When ScCoIr2B2 [Cccm, No. 66] (+1% biaxial strain in the (010) plane) is calculated with hybrid DFT (HSE06), the elastic strain energy is 3.601 meV per atom and the average in-plane normal stress (+ tensile, − compressive) is 4.652 GPa.
When Hf2ZrGa3 [Cmmm, No. 65] (+2.25% biaxial strain in the (001) plane, other dimensions held) is calculated with MACE-MPA-0 (machine-learned potential), the elastic strain energy is 12.30 meV per atom and the average in-plane normal stress (+ tensile, − compressive) is 4.465 GPa.
When SnSi2 [I41/amd] (-2.25% biaxial strain in the (001) plane) is calculated with DFT (PBEsol), the elastic strain energy is 9.788 meV per atom and the average in-plane normal stress (+ tensile, − compressive) is -2.941 GPa.
When ScAgCd2 [Fm-3m, No. 225] (+1.6% biaxial strain in the (111) plane, other dimensions held) is calculated with SevenNet-l3i5 (machine-learned potential), the elastic strain energy is 4.749 meV per atom and the average in-plane normal stress (+ tensile, − compressive) is 2.231 GPa.
We ran rSCAN on TiSi2-type RuAl2 (-1% biaxial strain in the (001) plane) and found that its elastic strain energy is 3.428 meV per atom and its average in-plane normal stress (+ tensile, − compressive) is -4.049 GPa.
We ran PET-OMAD-S (machine-learned potential) on ZrScRh10 [C2/m, No. 12] (-1.5% uniaxial strain along [100]) and found that its elastic strain energy is 2.479 meV per atom and its uniaxial stress (+ tensile, − compressive) is -3.709 GPa.
We ran GFN1-xTB (tight binding) on WSe3 [Im-3, No. 204] (-1% biaxial strain in the (001) plane) and found that its elastic strain energy is 3.069 meV per atom and its average in-plane normal stress (+ tensile, − compressive) is -2.419 GPa.
When Li2TlAlSe4 [I-4, No. 82] (-1% biaxial strain in the (001) plane) is calculated with DFT (r2SCAN), the elastic strain energy is 0.573 meV per atom and the average in-plane normal stress (+ tensile, − compressive) is -0.370 GPa.
We ran PET-MAD-S 1.6 (machine-learned potential) on wurtsalt ZnZrN2 [P3m1, No. 156] (+1.5% biaxial strain in the (0001) plane) and found that its elastic strain energy is 7.343 meV per atom and its average in-plane normal stress (+ tensile, − compressive) is 6.268 GPa.
When WPtCu [P4/nmm] (+2% biaxial strain in the (110) plane, other dimensions held) is calculated with MACE-MPA-0 (machine-learned potential), the elastic strain energy is 14.71 meV per atom and the average in-plane normal stress (+ tensile, − compressive) is 7.634 GPa.
We ran MS1 on hexagonal La2O3 (-1.5% uniaxial strain along [11-20]) and found that its elastic strain energy is 0.790 meV per atom and its uniaxial stress (+ tensile, − compressive) is -1.031 GPa.
When Si6GeC5 [P31m] (+3% shear strain between [1-100] and [0001]) is calculated with DFT (LDA), the elastic strain energy is 3.993 meV per atom and the shearing stress is 3.725 GPa.
We ran r2SCAN+D3(BJ) on W2MoS6 [Cm, No. 8] (-1.2% biaxial strain in the (001) plane) and found that its elastic strain energy is 2.582 meV per atom and its average in-plane normal stress (+ tensile, − compressive) is -1.985 GPa.
When K3InI4 [I4/mmm, No. 139] (+1% uniaxial strain along [100]) is calculated with DFT (r2SCAN), the elastic strain energy is 0.418 meV per atom and the uniaxial stress (+ tensile, − compressive) is 0.295 GPa.
When Rb2CdF4 [I4/mmm, No. 139] (+1.6% biaxial strain in the (001) plane, other dimensions held) is calculated with SevenNet-0 (machine-learned potential), the elastic strain energy is 2.446 meV per atom and the average in-plane normal stress (+ tensile, − compressive) is 1.165 GPa.
We ran rVV10 on SnCl2 [C2/m, No. 12] (+2.4% biaxial strain in the (100) plane) and found that its elastic strain energy is 2.387 meV per atom and its average in-plane normal stress (+ tensile, − compressive) is 0.592 GPa.